Task: estimate the ωB97M-V//ωB97X-D3(BJ) result for the gas-phase reaction of (η5-C5H5)Ni(NO) with HCl to form NiCl(NO) and C5H6 (remark: this method missed its lab check on activation energies; spin-contaminated; part of the path wasn't followed, so the barrier may be higher; a lower saddle may exist).
Answer: enthalpy of activation at 298 K (singlet pathway, from separated reactants) 75.2 kJ/mol